DFT results

According to DFT-PBEsol, PtCuAg4 (space group #12) has a heat of formation of 0.0 eV atom⁻¹.
According to WC, a (010)-oriented surface of Ca6S5 (space group #12) (t_film = 11.9 Å) has a theoretical E_g of 0.7 eV.
At the DFT-r2SCAN level, neutral V_{W} (8-fold site) in TaW2Mo4 (space group #107) (35 atoms/cell) shows a mean radial shift ⟨Δr⟩ of the defect's first neighbours (negative if inward) of -0.022 angstrom and a maximum displacement of a host atom from its unrelaxed position of 0.032 angstrom.
According to SCAN0, Li2TlAsS4 (space group #121) has an average volume per atom of 22 Å³ per atom.
At the DFT-PBEsol level, a nanosheet of ReOF2 (space group #12) (thickness of 2 layers) (remark: doubtful) shows an E_vac − E_F of 7.0 eV.
According to DFT-PBEsol, a (101)-oriented surface of T-yttrium niobate (t_film = 9.3 Å) has an electron affinity (EA) of 2.0 eV.
At the BEEF-vdW level, La3Cu2Sn2 (space group #71) (remark: doubtful: it includes the strain energy of another functional's geometry) shows a heat of formation of -0.5 eV atom⁻¹.
At the HSEsol level, Hf3Fe4In (space group #12) shows a theoretical E_g of 0.0 eV.
According to r2SCAN+D3(BJ)-ATM, Li_{Zn} in W2Rh9Zn (space group #123) (1 out of 4) has a near-Fermi-level density of states (DOS, window half-width ≈ 0.4 eV) of 0.714 states/eV per atom.
According to DFT-r2SCAN, neutral V_{Sc} (16-fold site) in Sc3Cu7Zn2 (space group #12) (36 atoms/cell) has a mean radial shift ⟨Δr⟩ of the defect's first neighbours (negative if inward) of -0.040 angstrom and a maximum displacement of a host atom from its unrelaxed position of 0.380 angstrom.
At the DFT-r2SCAN level, a (100)-oriented surface of BaLaNO (space group #29) (t_film = 11.1 Å) shows a specific surface energy of 0.6 J/m^2.
According to r2SCAN+rVV10, W4STe7 (space group #1) has a length of lattice vector a of 3.489 angstrom, a lattice parameter b of 6.037 angstrom and a lattice parameter c of 14.56 angstrom.